DFT results

crystal, symmetry, method, ⟨V_Bader⟩(Ca) [Å^3], ⟨V_Bader⟩(La) [Å^3], ⟨V_Bader⟩(In) [Å^3]
tetragonal CaLa2In, #123, DFT-r2SCAN, 17.3, 33.4, 48.0